First-principles data

## Sr4Cd4Pb3Te3 [#8], -3% isotropic strain within the (001) plane
DFT (PBE) results
density of states within about 0.4 eV of the Fermi energy: 0.313 states/eV per atom
strain energy per atom: 7.908 meV per atom
average of the two in-plane principal stresses (tension taken as positive): -1.242 GPa

## AgZnVO4 [#91]
DFT (r2SCAN) results
magnetization M: 0.00 Bohr magnetons per atom

## Mg4Sb2Se [#123]
r²SCAN+rVV10 results
density of states within about 0.2 eV of the Fermi energy: 0.358 states/eV per atom

## NaS [P-62m], at 6 GPa
DFT (PBE) results
theoretical bandgap energy: 0.70 eV